With DFT-r2SCAN, we obtain for Hf2O3Zr (P-62m) a D_calc of 10.95 g/cc, an E_compound − E_competing phases of 66 meV/atom and an energy of cohesion of 7.30 eV atom⁻¹.
With rev-vdW-DF2, we obtain for CaN2O2Zr2 (R-3m) a D_calc of 4.60 g/cc and an E_compound − E_competing phases of 36 meV/atom.
With DFT (LDA), we obtain for NbSi2Ti8 (Pbam) a D_calc of 5.19 g/cc, an E_compound − E_competing phases of 39 meV/atom and a DOS(EF) of 1.17 per eV per atom.
With DFT (LDA), we obtain for In3IrRh2Zr3 (P-6) a D_calc of 10.44 g/cc, an E_compound − E_competing phases of 18 meV/atom and a DOS(EF) of 0.67 per eV per atom.
Calculations on CuPS (Pnma) with r²SCAN+rVV10 yield a D_calc of 4.10 g/cc, an E_compound − E_competing phases of 4 meV/atom, an energy of cohesion of 3.88 eV atom⁻¹ and a DOS(EF) of 0.04 per eV per atom.
With DFT-r2SCAN, we obtain for N21Nb15Si4 (P-6m2) a D_calc of 6.93 g/cc, an E_compound − E_competing phases of 40 meV/atom, an energy of cohesion of 6.67 eV atom⁻¹ and a DOS(EF) of 0.19 per eV per atom.
With r²SCAN+rVV10, we obtain for Cd7MgTe16 (R-3) a D_calc of 6.45 g/cc, an E_compound − E_competing phases of 37 meV/atom and an energy of cohesion of 2.47 eV atom⁻¹.
Calculations on Mg3P8Te3 (P2_1/m) with r²SCAN+rVV10 yield a D_calc of 3.08 g/cc, an E_compound − E_competing phases of 82 meV/atom and an energy of cohesion of 3.31 eV atom⁻¹.
Calculations on Au3CuRb3 (Cmcm) with r²SCAN+rVV10 yield a D_calc of 7.37 g/cc, an E_compound − E_competing phases of 101 meV/atom, an energy of cohesion of 2.69 eV atom⁻¹ and a DOS(EF) of 0.25 per eV per atom.
With r²SCAN+rVV10, we obtain for zinc(II) oxide (Pnma) a D_calc of 5.69 g/cc, an E_compound − E_competing phases of 50 meV/atom and an energy of cohesion of 3.88 eV atom⁻¹. As measured, ZnO (wurtzite, P63mc) has a cohesive energy of 3.76 eV per atom. As measured, ZnO (zincite, P63mc) has a density of 5.675 g/cm³ (at STP).
With DFT-r2SCAN, we obtain for Li2PdSn (F-43m) a D_calc of 6.23 g/cc, an E_compound − E_competing phases of -29 meV/atom, an energy of cohesion of 3.20 eV atom⁻¹ and a DOS(EF) of 0.33 per eV per atom.
Calculations on Al3MnOs (I4mm) with DFT-r2SCAN yield a D_calc of 7.80 g/cc, an E_compound − E_competing phases of 118 meV/atom, an energy of cohesion of 4.82 eV atom⁻¹ and a DOS(EF) of 0.39 per eV per atom.
Calculations on B3Rh4Sr2 (C2) with DFT-r2SCAN yield a D_calc of 7.07 g/cc, an energy of cohesion of 5.41 eV atom⁻¹ and a DOS(EF) of 0.246 per eV per atom.
Calculations on bismuth iron chromium oxide (Pc) with r²SCAN+U yield a D_calc of 8.52 g/cc and an E_compound − E_competing phases of 21 meV/atom.
With MS2, we obtain for CCuY (P4_2/mmc) a D_calc of 5.80 g/cc and a DOS(EF) of 0.14 per eV per atom.
With DFT-r2SCAN, we obtain for C2GeSi (Pmc2_1) a D_calc of 4.67 g/cc, an E_compound − E_competing phases of 192 meV/atom and an energy of cohesion of 5.90 eV atom⁻¹.
Calculations on stannite-type silver zinc tin sulfide with DFT-r2SCAN yield a D_calc of 4.78 g/cc, an E_compound − E_competing phases of 20 meV/atom and an energy of cohesion of 3.27 eV atom⁻¹. When Ag2ZnSnS4 (pirquitasite, I-4) is measured, the density is 4.822 g/cm³ (X-ray density, natural mineral).
Calculations on NbO6TiV (P2_1) with DFT-r2SCAN yield a D_calc of 4.91 g/cc, an E_compound − E_competing phases of 2 meV/atom and an energy of cohesion of 6.62 eV atom⁻¹.
Calculations on HfN2OZr (Ibca) with DFT-r2SCAN yield a D_calc of 8.11 g/cc, an E_compound − E_competing phases of 11 meV/atom and an energy of cohesion of 7.32 eV atom⁻¹.
Calculations on AsNb6Sn (Pm-3) with r²SCAN+rVV10 yield a D_calc of 8.84 g/cc, an E_compound − E_competing phases of 50 meV/atom, an energy of cohesion of 6.20 eV atom⁻¹ and a DOS(EF) of 1.03 per eV per atom.
Calculations on BaN4Th (C2) with DFT-PBEsol yield a D_calc of 7.84 g/cc, an E_compound − E_competing phases of 73 meV/atom and a DOS(EF) of 0.46 per eV per atom.
With vdW-DF3-opt2, we obtain for AsBr2Y2 (P6_3/mmc) a D_calc of 4.91 g/cc, an E_compound − E_competing phases of 105 meV/atom and a DOS(EF) of 0.59 per eV per atom.
Calculations on Ge2Si (Cmcm) with DFT-r2SCAN yield a D_calc of 4.11 g/cc, an E_compound − E_competing phases of 115 meV/atom and an energy of cohesion of 4.03 eV atom⁻¹.
With r²SCAN+rVV10, we obtain for Cl16Ga7Hf16N16 (P-3) a D_calc of 6.80 g/cc, an energy of cohesion of 5.95 eV atom⁻¹ and a DOS(EF) of 0.107 per eV per atom.
Calculations on BeNaP (P4/nmm) with DFT-r2SCAN yield a D_calc of 2.22 g/cc, an E_compound − E_competing phases of 25 meV/atom and an energy of cohesion of 3.32 eV atom⁻¹.
With r²SCAN+rVV10, we obtain for Al6(C3H8N6)F20·2H2O (P1) a D_calc of 2.65 g/cc, an E_compound − E_competing phases of 41 meV/atom and an energy of cohesion of 4.84 eV atom⁻¹.
Calculations on FeO8TaTi2 (Cmmm) with r²SCAN+U yield a D_calc of 5.90 g/cc and an E_compound − E_competing phases of 14 meV/atom.
With r²SCAN+rVV10, we obtain for Be4VS5 (P3m1) a D_calc of 2.78 g/cc, an E_compound − E_competing phases of 89 meV/atom and an energy of cohesion of 4.75 eV atom⁻¹.
With DFT-r2SCAN, we obtain for Fe4Ge (I4/m) a D_calc of 8.08 g/cc, an E_compound − E_competing phases of 35 meV/atom and a DOS(EF) of 0.55 per eV per atom.
Calculations on AsK2S4Sb (Pc) with DFT-r2SCAN yield a D_calc of 2.85 g/cc, an E_compound − E_competing phases of 22 meV/atom and an energy of cohesion of 3.17 eV atom⁻¹.
Calculations on Bi4In4La3Sb4Y (Pm) with r²SCAN+rVV10 yield a D_calc of 7.96 g/cc, an E_compound − E_competing phases of 25 meV/atom, an energy of cohesion of 3.80 eV atom⁻¹ and a DOS(EF) of 0.25 per eV per atom.
Calculations on Bi2F12Hg4Ta (P1) with r²SCAN+rVV10 yield a D_calc of 8.00 g/cc, an E_compound − E_competing phases of 49 meV/atom, an energy of cohesion of 3.78 eV atom⁻¹ and a DOS(EF) of 0.06 per eV per atom.